Computed values

| formula | space group | case | method | remark | result |
|---|---|---|---|---|---|
| an extra Ga atom in amorphous TiO2 | - | Fermi level at mid-gap | r2SCAN meta-GGA | not checked against measurements; a learned potential made the glass | energetically favored charge state 3 e |
| Ge | Fd-3m | tungsten replacing germanium at the Shockley partial of 90° character, Burgers vector 1/6⟨112⟩, line along ⟨110⟩, glide plane (111), core structure: glide set, with the double-period reconstruction, one defect per 16.1 Å of line | HSE06 on r²SCAN geometries | not checked against measurements; an electronic state is unsure | thermodynamically stable defect charge state at the core, midgap Fermi level -1 e; lowest-formation-energy charge state in the bulk crystal, E_F at midgap 0.00 e; Fermi level above the bulk VBM at which the defect at the core changes between charge states 0 and -1 0.13 eV; Fermi level above the bulk VBM at which the defect at the core changes between charge states -1 and -2 0.44 eV; bulk defect level (0/-1) above E_v 0.74 eV |
| interstitial Ni atom in sp²-bonded a-BN | - | E_F at midgap | r²SCAN+rVV10 on r²SCAN geometries | not checked against measurements; the glass is a bond-switching model | energetically favored charge state 0.00 e |
| SiC | P63mc | Si-site Al at the C core of the vacancy-type Frank partial dislocation, 4H polytype, b = 1/4[0001], ξ along ⟨11-20⟩, faulted (0001) plane, lowest-energy core among those searched, 12.3 Å line length per defect | HSE06 on r²SCAN geometries | not checked against measurements | thermodynamically stable defect charge state at the core, midgap Fermi level -1 e; lowest-formation-energy charge state in the bulk crystal, E_F at midgap -1 e; Fermi level above the bulk VBM at which the defect at the core changes between charge states +1 and 0 0.98 eV; Fermi level above the bulk VBM at which the defect at the core changes between charge states 0 and -1 1.25 eV |
| GaAs | F-43m | P substituting for As at an undissociated screw dislocation, Burgers vector 1/2⟨110⟩, line along ⟨110⟩, core structure: glide set, reconstructed with a double period, one defect per 16.0 Å of line | HSE06 on r²SCAN geometries | not checked against measurements | thermodynamically stable defect charge state at the core, midgap Fermi level 0.00 e; lowest-formation-energy charge state in the bulk crystal, E_F at midgap 0.00 e; Fermi level above the bulk VBM at which the defect at the core changes between charge states 0 and -1 1.10 eV |
| added Ir atom in a-Ga2O3 | - | E_F at midgap | PBEsol on r²SCAN geometries | not checked against measurements; a learned potential made the glass | energetically favored charge state 3 e |